First-principles data

m-zirconia, complex of Ti replacing Zr and Si replacing Zr, charge 0, C1 symmetry, local vibrational mode: the 2nd highest of 3, mainly a stretch of O-Si
functional: DFT (r2SCAN)
remark: its lab check passed, but had no case like this; the structure may be metastable in r2SCAN
isotopic shift Δν in the harmonic approximation (³⁰Si relative to ²⁸Si at the Si atom of the defect): -5.1 cm⁻¹
¹⁶O → ¹⁸O isotope shift of the harmonic frequency for an O atom 1.66 Å from the defect Si atom: -18.5 cm⁻¹

wurtzite gallium nitride, complex of a H interstitial and Fe replacing Ga, charge 0, Cs symmetry, local vibrational mode: the 3rd highest of 4, a bend or wag of H across its bond to N
functional: DFT (r2SCAN)
harmonic ¹⁴N → ¹⁵N isotope shift for an N atom 1.03 Å from the defect H atom: -3.5 cm⁻¹

4H-silicon carbide, complex of a H interstitial and Ti replacing Si, 4H polytype, charge +1, Cs symmetry, local vibrational mode: the highest of 2, mainly a stretch of C-H
functional: DFT (r2SCAN)
remark: rough, as the stretch pulls hard on its neighbours
harmonic frequency shift on replacing the defect's hydrogen with deuterium: -885.4 cm⁻¹
harmonic frequency ratio r = ω(H)/ω(D) for deuterium substitution of the defect's hydrogen: 1.373
change in harmonic vibrational frequency when carbon-13 replaces one carbon-12 atom 1.08 Å from the defect's hydrogen: -7.2 cm⁻¹

monoclinic HfO2 in P21/c, Al on Hf's site next to Si on Hf's site, charge -1, C1 symmetry, local vibrational mode: the highest of 3
functional: DFT (r2SCAN)
remark: its lab check passed, but had no case like this
isotopic shift Δν in the harmonic approximation (³⁰Si relative to ²⁸Si at the Si atom of the defect): -10.0 cm⁻¹

rutile germanium dioxide in P4_2/mnm, H interstitial, charge +1, Cs symmetry, local vibrational mode: the 3rd highest of 4, a bend or wag of H across its bond to O
functional: DFT (r2SCAN)
¹⁶O → ¹⁸O isotope shift of the harmonic frequency for an O atom 0.99 Å from the defect H atom: -4.5 cm⁻¹

β-Ga2O3 in C2/m, interstitial H next to interstitial O, charge -1, C1 but nearly Cs symmetry, local vibrational mode: the 5th highest of 5, mostly of atoms other than the defect's H and O
functional: DFT (r2SCAN)
remark: its lab check passed, but had no case like this
Δω_harm (¹⁶O → ¹⁸O at the defect O): -2.5 cm⁻¹

beta-silicon nitride, complex of an O interstitial and C replacing N, charge +2, C1 symmetry, local vibrational mode: the 2nd highest of 2, in a phonon gap
functional: DFT (r2SCAN)
remark: its lab check passed, but had no case like this; may lie within the host's longitudinal optical band
harmonic isotope shift ν(¹³C) − ν(¹²C) for substitution of the defect C atom: -1.1 cm⁻¹
Δω_harm (¹⁶O → ¹⁸O at the defect O): -6.7 cm⁻¹

silicon-I, complex of a F interstitial and a C interstitial, charge -1, Cs symmetry, local vibrational mode: the 2nd highest of 3 found about its light atoms
functional: DFT (r2SCAN)
remark: further local modes may be missing
harmonic isotope shift ν(¹³C) − ν(¹²C) for substitution of the defect C atom: -27.6 cm⁻¹
change in harmonic wavenumber when one silicon-28 atom 1.66 Å from the defect's fluorine is replaced by silicon-30: -5.7 cm⁻¹

IGZO (InGaZnO4) in P2/m, complex of Si replacing Ga and N replacing O, Ga and Zn ordered in rows, charge +2, C1 symmetry, local vibrational mode: the highest of 3, shared by the defect's N and Si
functional: DFT (r2SCAN)
remark: its lab check passed, but had no case like this
isotopic shift Δν in the harmonic approximation (³⁰Si relative to ²⁸Si at the Si atom of the defect): -11.6 cm⁻¹
harmonic wavenumber shift Δν for ¹⁵N-for-¹⁴N substitution at the defect's nitrogen atom: -10.1 cm⁻¹
¹⁶O → ¹⁸O isotope shift of the harmonic frequency for an O atom 1.65 Å from the defect Si atom: -4.5 cm⁻¹

sinoite (disilicon dinitride oxide), complex of antisite O on the N sublattice and antisite N on the O sublattice, charge 0, C1 symmetry, local vibrational mode: the highest of 2, an asymmetric Si-N-Si stretch
functional: DFT (r2SCAN)
remark: its lab check passed, but had no case like this
harmonic wavenumber shift Δν for ¹⁵N-for-¹⁴N substitution at the defect's nitrogen atom: -34.5 cm⁻¹
change in harmonic wavenumber when one silicon-28 atom 1.59 Å from the defect's nitrogen is replaced by silicon-30: -5.7 cm⁻¹

hexagonal lanthanum oxide, H interstitial, charge +1, Cs symmetry, local vibrational mode: the 2nd highest of 3, a bend or wag of H across its bond to O
functional: DFT (r2SCAN)
remark: the structure may be metastable in r2SCAN
harmonic frequency shift on replacing the defect's hydrogen with deuterium: -331.6 cm⁻¹
harmonic frequency ratio r = ω(H)/ω(D) for deuterium substitution of the defect's hydrogen: 1.406

zincblende Si0.5Ge0.5 in F-43m, complex of an O interstitial and a H interstitial, an ordered alloy, charge +1, C1 symmetry, local vibrational mode: the 2nd highest of 5 found about its light atoms, a bend or wag of H across its bond to O
functional: DFT (r2SCAN)
remark: further local modes may be missing
Δω_harm (¹⁶O → ¹⁸O at the defect O): -3.3 cm⁻¹

α-quartz silica, H interstitial, charge -1, C1 symmetry, local vibrational mode: the 2nd highest of 3, a bend or wag of H across its bond to Si
functional: DFT (r2SCAN)
remark: may lie within the host's longitudinal optical band
¹⁶O → ¹⁸O isotope shift of the harmonic frequency for a nearby O atom: -9.5 cm⁻¹

zircon-type hafnium silicate, H interstitial, charge +1, C1 symmetry, local vibrational mode: the 4th highest of 4, mostly of atoms other than the defect's H, in a phonon gap
functional: DFT (r2SCAN)
remark: its lab check passed, but had no case like this
harmonic frequency shift on replacing the defect's hydrogen with deuterium: -9.8 cm⁻¹
harmonic frequency ratio r = ω(H)/ω(D) for deuterium substitution of the defect's hydrogen: 1.013
¹⁶O → ¹⁸O isotope shift of the harmonic frequency for an O atom 1.00 Å from the defect H atom: -25.1 cm⁻¹

molybdenite (molybdenum disulfide) in P6_3/mmc, complex of Ti replacing Mo and C replacing S, 2H polytype, at the measured lattice, charge -1, Cs symmetry, local vibrational mode: the 2nd highest of 3
functional: DFT (r2SCAN)
harmonic isotope shift ν(¹³C) − ν(¹²C) for substitution of the defect C atom: -21.8 cm⁻¹

HfZrO4 in Pc, vacancy of Zr next to interstitial H, polar orthorhombic phase, Hf and Zr in alternate (001) planes, charge -1, C1 symmetry, local vibrational mode: the highest of 3, mainly a stretch of O-H
functional: DFT (r2SCAN)
harmonic frequency shift on replacing the defect's hydrogen with deuterium: -960.6 cm⁻¹
harmonic frequency ratio r = ω(H)/ω(D) for deuterium substitution of the defect's hydrogen: 1.374
¹⁶O → ¹⁸O isotope shift of the harmonic frequency for an O atom 0.98 Å from the defect H atom: -11.4 cm⁻¹